DFT results

r²SCAN+rVV10 shifted to the HSE06 gap run on Li3Sr2USe6 (space group C2/m, #12) finished: refractive index at 589 nm (along b) = 2.63, refractive index at 589 nm (along a) = 2.63, refractive index at 589 nm (perpendicular to the ab plane) = 2.67
r²SCAN shifted to the HSE06 gap run on KAgO2 (space group Pmmm, #47) finished: refractive index at 589 nm (along a) = 2.69, refractive index at 589 nm (along b) = 1.71, refractive index at 589 nm (along c) = 2.43
r²SCAN shifted to the HSE06 gap run on SrDyAl3O7 (space group Cmm2, #35) finished: refractive index at 589 nm (along a) = 1.74, refractive index at 589 nm (along b) = 1.72, refractive index at 589 nm (along c) = 1.72
r²SCAN+rVV10 shifted to the HSE06 gap run on Cs2Ag2TiS4 (space group P42/mcm, #132) finished: refractive index at 589 nm (across c) = 2.39, refractive index at 589 nm (along c) = 2.29
r²SCAN+U+rVV10 shifted to the HSE06 gap run on NiPd(NH3)4(C2O4)2·4H2O (space group I222, #23) finished: refractive index at 589 nm (along a) = 1.56, refractive index at 589 nm (along b) = 1.53, refractive index at 589 nm (along c) = 1.71
r²SCAN shifted to the HSE06 gap run on Ag2InBSe4 (space group I-4, #82) finished: refractive index at 589 nm (across c) = 3.14, refractive index at 589 nm (along c) = 3.09
r²SCAN+U shifted to the HSE06 gap run on BiFePaO6 (space group Cmm2, #35) finished: refractive index at 589 nm (along a) = 2.48, refractive index at 589 nm (along b) = 2.42, refractive index at 589 nm (along c) = 2.56
r²SCAN+U+rVV10 shifted to the HSE06 gap run on RbMgVBr6 (space group C2, #5) finished: refractive index at 589 nm (at 17° from c) = 1.82, refractive index at 589 nm (along b) = 1.86, refractive index at 589 nm (at 17° from a) = 1.87
r²SCAN+rVV10 shifted to the HSE06 gap run on TlRuO3 (space group R-3) finished: refractive index at 589 nm (across c) = 2.57, refractive index at 589 nm (along c) = 2.92
r²SCAN+rVV10 shifted to the HSE06 gap run on Sr3Ce2HfP6 (space group C2/m, #12) finished: refractive index at 589 nm (at 6° from a) = 3.92, refractive index at 589 nm (along b) = 3.83, refractive index at 589 nm (nearly perpendicular to the ab plane) = 3.14
r²SCAN+rVV10 shifted to the HSE06 gap run on C10H10Ag3N3O12S2 (space group Pc, #7) finished: refractive index at 589 nm (at 18° from a) = 1.69, refractive index at 589 nm (along b) = 1.80, refractive index at 589 nm (at 52° from c) = 1.98
r²SCAN+rVV10 shifted to the HSE06 gap run on C20H20Cl2MnN4O2 (space group P-1, #2) finished: refractive index at 589 nm (along a) = 1.59, refractive index at 589 nm (at 44° from b) = 1.88, refractive index at 589 nm (at 40° from c) = 2.03
r²SCAN shifted to the HSE06 gap run on CsZn2In2F7 (space group R32, #155) finished: refractive index at 589 nm (across c) = 2.00, refractive index at 589 nm (along c) = 1.70
r²SCAN+rVV10 shifted to the HSE06 gap run on Cs2SiSeS2 (space group C2/m, #12) finished: refractive index at 589 nm (along b) = 1.91, refractive index at 589 nm (at 15° from c) = 2.02, refractive index at 589 nm (at 21° from a) = 2.06
r²SCAN+U shifted to the HSE06 gap run on Cs2Li3FeO4 (space group Ibam, #72) finished: refractive index at 589 nm (along a) = 1.85, refractive index at 589 nm (along b) = 1.85, refractive index at 589 nm (along c) = 1.82
r²SCAN shifted to the HSE06 gap run on KAgHfS3 (space group P21/m, #11) finished: refractive index at 589 nm (at 23° from a) = 2.42, refractive index at 589 nm (along b) = 2.71, refractive index at 589 nm (at 42° from c) = 2.73
r²SCAN+rVV10 shifted to the HSE06 gap run on Re2OF8 (space group C2/m, #12) finished: refractive index at 589 nm (nearly perpendicular to the ab plane) = 2.44, refractive index at 589 nm (along b) = 1.88, refractive index at 589 nm (at 4° from a) = 2.05
r²SCAN+rVV10 shifted to the HSE06 gap run on C8H24N6NiO4 (space group P-1, #2) finished: refractive index at 589 nm (at 42° from c) = 1.57, refractive index at 589 nm (at 34° from a) = 1.63, refractive index at 589 nm (at 36° from b) = 1.71
r²SCAN+rVV10 shifted to the HSE06 gap run on SiSe2 (space group P21/c, #14) finished: refractive index at 589 nm (nearly perpendicular to the ab plane) = 2.36, refractive index at 589 nm (at 8° from a) = 2.46, refractive index at 589 nm (along b) = 2.53
r²SCAN+U shifted to the HSE06 gap run on NiCrF6 (space group R-3, #148) finished: refractive index at 589 nm (across c) = 1.81, refractive index at 589 nm (along c) = 1.83
r²SCAN+U shifted to the HSE06 gap run on Ba2TiTaO6 (space group Immm) finished: refractive index at 589 nm (along a) = 2.41, refractive index at 589 nm (along b) = 2.54, refractive index at 589 nm (along c) = 2.55
r²SCAN shifted to the HSE06 gap run on LaTiSbO6 (space group P312) finished: refractive index at 589 nm (across c) = 2.05, refractive index at 589 nm (along c) = 1.98
r²SCAN shifted to the HSE06 gap run on PbB2S4 (space group Cccm, #66) finished: refractive index at 589 nm (along a) = 2.69, refractive index at 589 nm (along b) = 2.80, refractive index at 589 nm (along c) = 2.78
r²SCAN+U+rVV10 shifted to the HSE06 gap run on MoBr2Cl3 (space group P-1, #2) finished: refractive index at 589 nm (at 16° from c) = 1.84, refractive index at 589 nm (at 37° from a) = 2.32, refractive index at 589 nm (at 10° from b) = 3.12